Simulation summary

r2SCAN+rVV10 gives MgSiSe3 in P2_1/c, #14 an elastic constant (C44) of 17.5 GPa, an elastic constant (C55) of 10.1 GPa, an elastic constant (C66) of 13.1 GPa, an elastic constant (C15) of 5.2 GPa, an elastic constant (C25) of 7.0 GPa and an elastic constant (C35) of 5.2 GPa.

r2SCAN gives Ba3Rh3In in Cmcm, #63 an elastic constant (C11) of 86.2 GPa, an elastic constant (C12) of 35.8 GPa, an elastic constant (C13) of 38.4 GPa, an elastic constant (C22) of 59.0 GPa, an elastic constant (C23) of 36.3 GPa and an elastic constant (C33) of 74.9 GPa.

r2SCAN predicts that TbCoSi in Pnma, #62 has an elastic constant (C44) of 87.8 GPa, an elastic constant (C55) of 66.2 GPa and an elastic constant (C66) of 88.0 GPa.

r2SCAN predicts that Ba2PdAg2 in C2/m, #12 has an elastic constant (C11) of 49.7 GPa, an elastic constant (C12) of 25.8 GPa, an elastic constant (C13) of 23.6 GPa, an elastic constant (C22) of 50.6 GPa, an elastic constant (C23) of 27.3 GPa and an elastic constant (C33) of 49.1 GPa.

r2SCAN predicts that Sr8AgIn2 in C2/m, #12 has an elastic constant (C11) of 27.2 GPa, an elastic constant (C12) of 13.0 GPa, an elastic constant (C13) of 11.5 GPa, an elastic constant (C22) of 38.8 GPa, an elastic constant (C23) of 14.0 GPa and an elastic constant (C33) of 30.2 GPa.

r2SCAN+rVV10 predicts that Ba5As2O2 in Fmmm, #69 has an elastic constant (C11) of 73.8 GPa, an elastic constant (C12) of 16.4 GPa, an elastic constant (C13) of 30.6 GPa, an elastic constant (C22) of 69.3 GPa, an elastic constant (C23) of 34.9 GPa and an elastic constant (C33) of 66.8 GPa.

r2SCAN predicts that La4Si2O7S3 in I4_1/amd, #141 has an elastic constant (C11) of 195 GPa, an elastic constant (C12) of 76.7 GPa, an elastic constant (C13) of 67.7 GPa, an elastic constant (C33) of 198 GPa, an elastic constant (C44) of 35.6 GPa and an elastic constant (C66) of 58.9 GPa.

r2SCAN gives WAl4 in Cm, #8 an elastic constant (C11) of 278 GPa, an elastic constant (C12) of 67.5 GPa, an elastic constant (C13) of 48.4 GPa, an elastic constant (C22) of 252 GPa, an elastic constant (C23) of 59.5 GPa and an elastic constant (C33) of 258 GPa.

r2SCAN gives La2Ir3Sn in R-3m, #166 an elastic constant (C11) of 228 GPa, an elastic constant (C12) of 78.7 GPa, an elastic constant (C13) of 117 GPa, an elastic constant (C33) of 254 GPa, an elastic constant (C44) of 17.7 GPa and an elastic constant (C14) of 3.6 GPa.

r2SCAN gives MgTiRuRh in F-43m, #216 an elastic constant (C11) of 302 GPa, an elastic constant (C12) of 119 GPa and an elastic constant (C44) of 73.5 GPa.

r2SCAN gives ZnCrTiS4 in Imma, #74 an elastic constant (C11) of 147 GPa, an elastic constant (C12) of 51.6 GPa, an elastic constant (C13) of 64.3 GPa, an elastic constant (C22) of 160 GPa, an elastic constant (C23) of 72.5 GPa and an elastic constant (C33) of 130 GPa.

r2SCAN gives YPd5S in P4/mmm an elastic constant (C11) of 175 GPa, an elastic constant (C12) of 133 GPa, an elastic constant (C13) of 110 GPa, an elastic constant (C33) of 201 GPa, an elastic constant (C44) of 37.8 GPa and an elastic constant (C66) of 67.0 GPa.

r2SCAN gives NbCo2B4 in Immm, #71 an elastic constant (C44) of 212 GPa, an elastic constant (C55) of 206 GPa and an elastic constant (C66) of 211 GPa.

r2SCAN gives Au7Sb3 in Immm an elastic constant (C44) of 6.5 GPa, an elastic constant (C55) of 64.5 GPa and an elastic constant (C66) of 5.3 GPa.

r2SCAN predicts that NbVW6 in Cmmm, #65 has an elastic constant (C44) of 152 GPa, an elastic constant (C55) of 112 GPa and an elastic constant (C66) of 115 GPa.

r2SCAN+U predicts that double perovskite Ca2CrTaO6 has an elastic constant (C11) of 306 GPa, an elastic constant (C12) of 141 GPa, an elastic constant (C13) of 103 GPa, an elastic constant (C22) of 318 GPa, an elastic constant (C23) of 102 GPa and an elastic constant (C33) of 351 GPa.

r2SCAN gives Sc2CoGeSi in C2/m, #12 an elastic constant (C46) of -0.8 GPa.

r2SCAN gives Zr2Pt2InSb in I-42d, #122 an elastic constant (C11) of 219 GPa, an elastic constant (C12) of 104 GPa, an elastic constant (C13) of 104 GPa, an elastic constant (C33) of 216 GPa, an elastic constant (C44) of 71.8 GPa and an elastic constant (C66) of 72.1 GPa.

r2SCAN predicts that Sc3Zn2Sn in Cmmm, #65 has an elastic constant (C11) of 156 GPa, an elastic constant (C12) of 11.5 GPa, an elastic constant (C13) of 79.7 GPa, an elastic constant (C22) of 155 GPa, an elastic constant (C23) of 61.4 GPa and an elastic constant (C33) of 91.5 GPa.

r2SCAN gives Sr3N2 (strontium nitride) in R-3, #148 an elastic constant (C15) of 2.1 GPa.

r2SCAN+rVV10 gives C10H10Br2Cu2N2 in P-1 an elastic constant (C24) of -4.6 GPa, an elastic constant (C25) of -0.9 GPa, an elastic constant (C26) of -3.4 GPa, an elastic constant (C34) of -12.4 GPa, an elastic constant (C35) of -2.9 GPa and an elastic constant (C36) of 4.5 GPa.

r2SCAN+U predicts that hübnerite (manganese tungstate) has an elastic constant (C44) of 64.7 GPa, an elastic constant (C55) of 72.2 GPa, an elastic constant (C66) of 35.2 GPa, an elastic constant (C15) of 6.8 GPa, an elastic constant (C25) of -9.5 GPa and an elastic constant (C35) of 17.5 GPa.

r2SCAN gives Pt3Zn4 in R-3m an elastic constant (C11) of 229 GPa, an elastic constant (C12) of 140 GPa, an elastic constant (C13) of 113 GPa, an elastic constant (C33) of 215 GPa, an elastic constant (C44) of 22.0 GPa and an elastic constant (C14) of -5.3 GPa.

r2SCAN+U gives Ni(VO)2(PO4)2 in P21/c an elastic constant (C46) of 2.8 GPa.